Calculated properties

Crystal & System & Method & Remark & Result \\
\hline
aqueous cleavage of the Si-H bond of Si(OSiH3)3-H (a cluster model of silicon's native oxide) by HO2⁻ (keeping its O-O bond) & explicit solvation by 3 further H2O, 1 mol dm⁻³ etchant, by an associative mechanism & r2SCAN-D4/SMD//B3LYP-D4 & this method missed its lab check; the change with temperature is unreliable & log10 of the Eyring rate constant per bond (s⁻¹) at 80 °C and 1 M etchant 6.0 \\
acid hydrolysis of the In–P bond in the InP cluster model In(OH)$_{2}$(H$_{2}$O)-PH$_{2}$ by aqueous H$_{3}$O⁺ & with 3 extra water molecules treated explicitly, 1 mol L⁻¹ etchant, via hydrolysis & LC-ωPBE-D3(BJ)/SMD//B3LYP-D4 & this method missed its lab check; the change with temperature is unreliable; the metal has fewer neighbors than in many solids, so may react far more easily than its film; the metal may hold too few waters; ωB97M-V's barriers on metals are below measured ones & log10 of the Eyring rate constant per bond (s⁻¹) at 80 °C and 1 M etchant 1.2; log10 of the Eyring rate constant per bond (s⁻¹) at 160 °C and 1 M etchant 3.3 \\
breaking of the Si-O bond in a cluster model of SiO$_{2}$, Si(OSiH$_{3}$)$_{3}$-OSiH$_{3}$, by HF with H$_{3}$O⁺ participation in the aqueous phase & 3 extra explicit H2O, [preassociated etchant] = 1 M, associative mechanism & r2SCAN-D4/SMD//B3LYP-D4 & this method missed its lab check; the change with temperature is unreliable & log₁₀(k$_{TST}$/s⁻¹) per bond (80 °C, [preassociated etchant] = 1 M) 0.2 \\
oxidation of Ge(SiH$_{3}$)$_{2}$F-H (a cluster analogue of SiGe) at its Ge-H bond by ethaneperoxoic acid in aqueous media & 3 more waters included explicitly, 1 mol dm⁻³ etchant, oxidation proceeds stepwise & PBE0-D3(BJ)/SMD//B3LYP-D4 & this method missed its lab check; the change with temperature is unreliable; B3LYP-D4 and ωB97M-V disagree, so the saddle may be misplaced; ωB97M-V's barriers for Ge and SiGe are far above those from measured etch rates & log10 of the Eyring rate constant per bond (s⁻¹) at 80 °C and 1 M etchant -3.3 \\
splitting of the Si–N linkage of Si(NH$_{2}$)$_{2}$F-NHSiH$_{3}$ (a molecular model of silicon nitride) by a pair of HF molecules in aqueous media & 3 extra explicit H2O, [preassociated etchant] = 1 M, associative mechanism & ωB97M-V/C-PCM//B3LYP-D4 & this method missed its lab check; the change with temperature is unreliable; probably overstates the barrier, as another protonated group would leave first; ωB97M-V's Si-N barriers are far below those from measured etch rates & log₁₀(k$_{TST}$/s⁻¹) per bond (80 °C, [preassociated etchant] = 1 M) 5.9 \\
aqueous peracetic acid oxidation of the Ge-Si bond in a Ge(OSiH$_{3}$)(SiH$_{3}$)$_{2}$-SiH$_{3}$ cluster representing SiGe with a native oxide layer & 3 more waters included explicitly, 1 mol dm⁻³ etchant, oxidation proceeds stepwise & PBE0-D3(BJ)/SMD//B3LYP-D4 & this method missed its lab check; the change with temperature is unreliable; ωB97M-V's barriers for Ge and SiGe are far above those from measured etch rates & log10 of the Eyring rate constant per bond (s⁻¹) at 80 °C and 1 M etchant -0.5 \\
Si-N bond breaking in silicon nitride (modeled by the cluster Si(NH$_{2}$)$_{2}$F-NHSiH$_{3}$) by an aqueous etchant of HF plus H$_{3}$PO$_{4}$ & 3 extra explicit H2O, [preassociated etchant] = 1 M, associative mechanism & r2SCAN-D4/SMD//B3LYP-D4 & this method missed its lab check; the change with temperature is unreliable; probably overstates the barrier, as another protonated group would leave first; ωB97M-V's Si-N barriers are far below those from measured etch rates & log₁₀(k$_{TST}$/s⁻¹) per bond (80 °C, [preassociated etchant] = 1 M) 7.7; log₁₀(k$_{TST}$/s⁻¹) per bond (160 °C, [preassociated etchant] = 1 M) 8.8 \\
neutral aqueous hydrolysis of Si(OH)$_{3}$–NHSi(CH$_{3}$)$_{3}$ (a cluster mimicking SiCN) at the Si–N bond & 3 additional explicit water molecules, pure water, associative mechanism & LC-ωPBE-D3(BJ)/SMD//B3LYP-D4 & this method missed its lab check; the change with temperature is unreliable; ωB97M-V's Si-N barriers are far below those from measured etch rates & log10(k$_{Eyring}$/s⁻¹) per bond at 80 °C in pure water -0.8; log10(k$_{Eyring}$/s⁻¹) per bond at 160 °C in pure water -0.1 \\
the aqueous cleavage of the Si-Ge bond of SiH3-GeH3 (a cluster model of SiGe) by water & 3 further explicit waters, in pure water, direct path with no adduct & LC-ωPBE-D3(BJ)/SMD//B3LYP-D4 & this method missed its lab check; the change with temperature is unreliable; ωB97M-V's barriers for Ge and SiGe are far above those from measured etch rates & log10(k$_{Eyring}$/s⁻¹) per bond at 80 °C in pure water -5.8; log10(k$_{Eyring}$/s⁻¹) per bond at 160 °C in pure water -3.7 \\
aqueous-phase rupture of the Si–O linkage by the HF$_{2}$⁻ ion in gallium silicate modeled as the cluster Si(OH)$_{3}$-OGa(OH)$_{2}$(H$_{2}$O) & explicit solvation by 3 further H2O, 1 mol dm⁻³ etchant, by an associative mechanism & PBE0-D3(BJ)/SMD//B3LYP-D4 & this method missed its lab check; the change with temperature is unreliable; the metal has fewer neighbors than in many solids, so may react far more easily than its film; the metal may hold too few waters; forms with a further bridge, which can be much lower, were left out & log10 of the Eyring rate constant per bond (s⁻¹) at 80 °C and 1 M etchant 5.7 \\
Ge-Si bond oxidation in an aqueous medium with H$_{2}$O$_{2}$ as the oxidizing agent (SiGe represented by a GeH(SiH$_{3}$)(OH)-SiH$_{3}$ cluster) & 3 more waters included explicitly, 1 mol dm⁻³ etchant, oxidation proceeds stepwise & ωB97M-V/C-PCM//B3LYP-D4 & this method missed its lab check; the change with temperature is unreliable; ωB97M-V's barriers for Ge and SiGe are far above those from measured etch rates & log10 of the Eyring rate constant per bond (s⁻¹) at 80 °C and 1 M etchant -1.2 \\
the aqueous cleavage of the Si-O bond of Si(CH3)3-OSiH3 (a cluster model of a low-k organosilicate) by H3PO4 with H3O⁺ & 3 further explicit waters, etchant at 1 mol/L, its parts already together, direct path with no adduct & r2SCAN-D4/SMD//B3LYP-D4 & this method missed its lab check; the change with temperature is unreliable & log₁₀(k$_{TST}$/s⁻¹) per bond (80 °C, [preassociated etchant] = 1 M) -2.1; log₁₀(k$_{TST}$/s⁻¹) per bond (160 °C, [preassociated etchant] = 1 M) -1.0 \\